Calculated properties

crystal & symmetry & method & average on-site harmonic force constant for barium [N/m] & average on-site harmonic force constant for strontium [N/m] & average on-site harmonic force constant for fluorine [N/m] \\
\hline
BaSrF$_{4}$ (barium strontium fluoride) & P4/mmm, no. 123 & r²SCAN & 131 & 113 & 64 \\